First-principles data

## MgCs<sub>2</sub>IBr<sub>3</sub> (Immm)
r2SCAN results
average ε<sub>∞</sub>: 2.872
direction-averaged n(0): 1.695

## MgAg<sub>2</sub>Sr<sub>2</sub>O<sub>2</sub>Se<sub>2</sub> (I4/mmm)
PBEsol results
remark: doubtful
average ε<sub>∞</sub>: 6.965
direction-averaged n(0): 2.639

## WNa<sub>3</sub>O<sub>3</sub>F<sub>3</sub> (R3), [0001] axis strained uniaxially by +1.2%
SOGGA11 results
average ε<sub>∞</sub>: 2.254
direction-averaged n(0): 1.501
n<sub>e</sub> − n<sub>o</sub>: -0.070

## YLi<sub>2</sub>O<sub>6</sub>I (R-3), under an applied pressure of 8 GPa
LDA results
average ε<sub>∞</sub>: 3.651
direction-averaged n(0): 1.911
n<sub>e</sub> − n<sub>o</sub>: 0.035